Calculated properties

At the HISS level, a (100) slab of ZnMg₂N₂ (C2/m) (4.6 Å film) shows an ionization potential of 4.53 eV.
According to r2SCAN, a (100) slab of Mn₂YGe₂ (I4/mmm) (3.9 Å film) has a net moment of 1.71 μB per atom.
According to HISS, a (010) slab of Nb₈Ge (Fmmm) (9.7 Å film) has a work function of 4.08 eV.
According to r2SCAN, Pd2GeSi (P4mm) has a lattice constant a of 3.447 Å, a lattice constant c of 5.044 Å, a density of 8.690 g/cm³, a mean distance to the nearest neighbour of 2.493 Å and a shortest distance between two atoms of 2.489 Å.
According to PBEsol, a (101) slab of In₄AgAu (P4/mmm) (15.1 Å film) has a work function of 4.08 eV.
At the LDA level, ordered TiTa₀.₅Nb₀.₅N₂ (I4/mmm) shows a density of states within about 0.4 eV of the Fermi level of 0.452 states/eV per atom.
At the PBEsol level, a (110) film of Y5RuCu4 (about 7 Å thick, with Ag for the outermost Cu) shows a density of states within about 0.2 eV of the Fermi level of 0.891 states/eV per atom.
According to HSE06, Bi₅PbSnBa₄ (Pm) has a theoretical band gap of 0.00 eV.
At the r2SCAN level, a Ru-on-Rh substitution in Al₂Cu₂NiRhHf₂ (P4̄m2) (1 in 4) shows a density of states within about 0.4 eV of the Fermi level of 0.498 states/eV per atom.
According to MS-PBEl, a thin film exposing the (010) face of GaFeSc₄ (about 12 Å thick (on the ordered crystal's own axes)) has a work function of 3.25 eV.
At the r2SCAN level, the (110) surface of MgZr3Co2 (P4/mmm) (4.3 Å film) shows a net moment of 0.02 μB per atom.
At the HSE06 level, Bi substituting for Se in MgCd3Se4 (P-43m) (1 in 16) (remark: doubtful: it includes the strain energy of another functional's geometry) shows a substitution energy of 3.42 eV.